Computed values

BaCrO3 (Pm-3m), on the lattice of BaMoO3; r2SCAN-L; net spin moment: 0.40 μ_B/atom
tetragonal Fe$_4$Al$_3$ (I4/mmm, tetragonal), uniaxial [001] strain of +4.5%; v2-sregTM; net spin moment: 1.24 μ_B/atom
L12 CoPd$_3$; v2-sregTM; net spin moment: 0.80 μ_B/atom; vs observed: CoPd3 (phase not stated): saturation moment per atom = 0.85 μB (extrapolated to 0 K and infinite field, magnetic induction)
Sr2Fe2OS2F2 (I4/mmm); TM; net spin moment: 0.84 μ_B/atom